formula	space group	method	result	observed
Li₄Fe₂WTeO₁₂	P1	r2SCAN+U shifted to the HSE06 gap	n(589 nm) at 31° from the a axis 2.49; principal refractive index at 589 nm (axis inclined 17° to c) 3.73; principal refractive index at 589 nm (32° from b) 3.96	-
C₅H₁₀N₂O₂	P2₁/c	r2SCAN+rVV10 shifted to the HSE06 gap	n(589 nm) at 12° from the a axis 1.52; principal refractive index at 589 nm (axis inclined 37° to c) 1.57; refractive index n along [010] at λ = 589 nm 1.69	-
Na₂PbReCl₈	P2/m	r2SCAN+rVV10 shifted to the HSE06 gap	n(589 nm) at 39° from the a axis 1.92; principal refractive index at 589 nm (axis inclined 40° to c) 2.04; refractive index n along [010] at λ = 589 nm 2.27	-
Cu2ZnO4	P-1	r2SCAN shifted to the HSE06 gap	n(589 nm) at 9° from the a axis 3.12; principal refractive index at 589 nm approximately along b* 3.73; refractive index at 589 nm approximately along c* 3.87	-
C15H11NO2	P21	r2SCAN+rVV10 shifted to the HSE06 gap	refractive index n for 589 nm light polarised normal to (001) 1.83; refractive index n along [010] at λ = 589 nm 1.90; index of refraction for a-polarized light (589 nm) 1.99	-
InSb	P4₂/mnm	r2SCAN+rVV10 shifted to the HSE06 gap	real part of the refractive index at 589 nm with the electric field perpendicular to c 4.24; refractive index along the c axis at 589 nm 4.18	InSb (F-43m): refractive index 3.9; InSb (zincblende, F-43m): refractive index 4 (300 K)
PdZrTe₂	P3m1	r2SCAN+rVV10 shifted to the HSE06 gap	real part of the refractive index at 589 nm with the electric field perpendicular to c 4.50; refractive index along the c axis at 589 nm 3.55	-
NiGa₂TeO₆	C2/c	r2SCAN+U shifted to the HSE06 gap	refractive index n along [010] at λ = 589 nm 2.05; n(589 nm) at 24° from the a axis 2.13; principal refractive index at 589 nm (axis inclined 11° to c) 2.16	-